DFT results

Within DFT (r2SCAN), orthorhombic SrLaCu4 in Immm is found to have an average formation energy E_f for a vacancy set of 1.18 eV.
Within DFT (r2SCAN), cubic WSi in P213 is found to have an average formation energy E_f for a vacancy set of 1.89 eV.
Within DFT (r2SCAN), tetragonal FeCu3Al4 in P4/mmm is found to have an average formation energy E_f for a vacancy set of 0.06 eV.
Pr2HoSi2 in P4/mbm was studied in DFT (r2SCAN), where its average formation energy E_f for a vacancy set equals 1.87 eV.
orthorhombic ZrFeAl in Imma was studied in DFT (r2SCAN), where its average formation energy E_f for a vacancy set equals 2.61 eV.
LaNi4Cu in P-6m2 was studied in DFT (r2SCAN), where its average formation energy E_f for a vacancy set equals 1.17 eV.
Within DFT (r2SCAN), B2 MnNi in Pm-3m is found to have an average formation energy E_f for a vacancy set of 1.29 eV.
B2 iron rhodium was studied in DFT (r2SCAN), where its average formation energy E_f for a vacancy set equals 1.26 eV.
tetragonal praseodymium disilicide in I41/amd was studied in DFT (r2SCAN), where its average formation energy E_f for a vacancy set equals 0.41 eV.
Within DFT (r2SCAN), tetragonal Y5Pd2Cd in I4/mcm is found to have an average formation energy E_f for a vacancy set of 1.10 eV.
Within DFT (r2SCAN), orthorhombic Sc5Ge4 in Pnma is found to have an average formation energy E_f for a vacancy set of 1.64 eV.
Within DFT (r2SCAN), orthorhombic CaNiGa4 in Cmcm is found to have an average formation energy E_f for a vacancy set of 0.90 eV.
Within DFT (r2SCAN), tetragonal YNi4Ge2 in P42/mnm is found to have an average formation energy E_f for a vacancy set of 1.42 eV.
Within DFT (PBEsol), Heusler Ni2VAl is found to have an average formation energy E_f for a vacancy set of 1.27 eV.
monoclinic Tb2Er3Ge4 in P21/c was studied in DFT (r2SCAN), where its average formation energy E_f for a vacancy set equals 1.81 eV.
rhombohedral Mn3Co3Ga2 in R3m was studied in DFT (r2SCAN), where its average formation energy E_f for a vacancy set equals 1.24 eV.